rhombohedral indium gallium zinc oxide (space group R3m, #160), Li_Ga defect, ordered model, charge -2, no free-carrier scattering, 1e20 defects/cm³
functional: PBEsol (partly with r2SCAN force constants) + T-matrix and Boltzmann transport
remark: the same calculation in r2SCAN missed its lab check on dopants that give free carriers; the defect's scattering is probably a little low; the real, disordered material conducts heat much less well
avg. phonon-defect scattering rate (ΔIFC only, f = 0.5 THz): 0.038 ns⁻¹